Calculated properties

r2SCAN+rVV10 gives trigonal PtS2 (space group No. 164) a layer electron affinity of 4.63 eV, a layer thickness between outermost nuclei of 2.49 Å, a layer strain when freed of -0.8 %, a layer spacing in the crystal of 5.13 Å and a shortest contact between layers of 3.37 Å.
r2SCAN+rVV10 gives a monoclinic CuSiF6·4H2O(010) slab (space group No. 14) (terminated by H over H and O) a moment within spheres of topmost atoms (Cu) of 0.75 μB.
r2SCAN+rVV10 gives monoclinic K2Hg2PtCl8 (space group No. 12) a nearest neighbours (Pt–Cl) of 2.31 Å, a nearest neighbours (Hg–Cl) of 2.34 Å and a nearest neighbours (K–Cl) of 3.25 Å.
HSE06 gives Sb_i migration in zincblende BN (q = +3) (remark: r2SCAN's barrier changed by -0.38 eV from the smaller supercell to the larger, so it may not be converged in the cell's size; r2SCAN's value in the smaller cell, where this and the later corrections are taken, differs from the larger cell's by 0.35 eV; this method missed its lab check) a migration barrier (in all three dimensions) of 6.32 eV.
HSE06 predicts that interstitial Ge in Ge3N4 (space group P31c) has a transition level above valence band (+2/+1) of 2.78 eV, a transition level below conduction band (+2/+1) of 1.02 eV, a transition level above valence band (+1/0) of 3.16 eV, a transition level below conduction band (+1/0) of 0.63 eV, a transition level above valence band (0/-2) of 3.58 eV and a transition level below conduction band (0/-2) of 0.22 eV.
r2SCAN+rVV10 predicts that triclinic C9H6O8Pb2 (space group No. 2) has an energy of formation of -0.78 eV/atom.
r2SCAN gives an orthorhombic DyAgSe2(001) slab (space group No. 19) (terminated by Se over DyAg, Se and Se, from the bulk band edges) (remark: 4f levels left out) an electron affinity of 4.40 eV.
r2SCAN predicts that a trigonal SrLaZn2Si2(10-11) slab (space group No. 164) (terminated by a half layer of La over Zn) has an outer atoms move out from slab middle (La) of -0.17 Å.
r2SCAN gives a neutral Cu vacancy defect (VCu) in monoclinic Cu3GeO2(PO4)2 (space group No. 11) (site 2a at 0 0 0, Cu-rich) a unrelaxed formation energy of 5.06 eV.
r2SCAN gives a hexagonal GdCuGe(10-10) slab (space group No. 194) (terminated by 2 Gd over CuGe) a work function of 2.64 eV.
r2SCAN gives a random alloy of Y0.5Sn0.5MgCu4 (space group F-43m) a mean nearest neighbour distances (Y–Mg) of 3.13 Å, a mean nearest neighbour distances (Y–Cu) of 2.95 Å, a mean nearest neighbour distances (Sn–Mg) of 3.02 Å and a mean nearest neighbour distances (Sn–Cu) of 2.93 Å.
r2SCAN predicts that a configurationally random alloy of Ni2.25Co0.75B (space group No. 62) has a volume of 9.2 Å³/atom.